Calculated properties

- quartz (silicon dioxide) (space group P3₂21), substitutional Ga impurity at the Si site paired with H in an interstitial position, charge +1, spin 1/2, about C1 symmetry, nucleus: O with 2 Si at 1.59 to 1.64 Å, 2.53 Å from the atom with the most spin: r²SCAN on HSE06 geometries (remark: HSE06, which gave the structure, may spread the hole too far; in a test radical the isotropic part was over 25% off the all-electron value) isotropic hyperfine parameter a for ¹⁷O -15.6 MHz, oxygen-17 anisotropic hyperfine constant b, defined by A∥ = a + 2b -17.1 MHz
- α-Al2O3 (space group R-3c), La on Al's site, charge +2, spin 1, about C1 symmetry, nucleus: O with 3 Al at 1.87 to 1.95 Å, 1 O at 2.12 Å and 1 La at 2.22 Å, 2.12 Å from the atom with the most spin: r²SCAN on HSE06 geometries (remark: in a test radical the isotropic part was over 25% off the all-electron value) isotropic hyperfine parameter a for ¹⁷O -38.5 MHz, oxygen-17 anisotropic hyperfine constant b, defined by A∥ = a + 2b -26.7 MHz